{"compound": "Ni2CoRu3", "space_group": "Cm", "system": "(010) slab, thickness t = 5.2 Å", "method": "BEEF-vdW", "remark": "doubtful: it includes the strain energy of another functional's geometry", "surface energy σ [J/m^2]": 2.66}
{"compound": "Ru4VSc3", "space_group": "P4/mmm", "system": "(110) slab, thickness t = 10.9 Å", "method": "DFT (r2SCAN)", "surface energy σ [J/m^2]": 2.13}
{"compound": "Si4C3Sn", "space_group": "R3m", "system": "(11-20) slab, thickness t = 8.3 Å", "method": "PET-OMat-S (machine-learned potential)", "surface energy σ [J/m^2]": 1.20}
{"compound": "Al2Cu4Y", "space_group": "I4/mmm", "system": "(101) slab, thickness t = 7.9 Å", "method": "DFT (LDA)", "remark": "doubtful: it includes the strain energy of another functional's geometry", "surface energy σ [J/m^2]": 1.71}